First-principles data

| Compound | Space group | Theory | Calculated smallest direct gap [eV] | Calculated electronic band gap Eg with SOC included [eV] |
|---|---|---|---|---|
| FeGaSbO₆ | C2/c | HSE06 | 1.81 | 1.62 |